DFT results

2H-AlN, Li on the Al site, charge +1, spin 3/2, about C3v symmetry, nucleus: Al with 4 N at 1.87 to 1.90 Å, 1.9 Å from the atom with the most spin, mean of 6 alike by PBEsol on HSE06 geometries (remark: the isotropic part lacks core polarization) → isotropic ²⁷Al hyperfine coupling a -7.00 MHz, axial ²⁷Al hyperfine coupling b (A∥ = a + 2b) 0.37 MHz